Formula; Symmetry; System; Theory; Remark; Pair interaction energy (negative = attractive) [eV]
Mg7ReC12; Cm; well-separated dopants; DFT (r2SCAN); doubtful; -2.020
In2AlGa5As6Sb2; P3m1; far pair; DFT-PBEsol; -; -0.208
Sc7TaPt2Pd4Zn2; Cm; small pair separation; hybrid DFT (HSE06); doubtful: it includes the strain energy of another functional's geometry; -0.159
Mg2Zn4S5N; Pc; well-separated dopants; DFT (r2SCAN); -; -0.258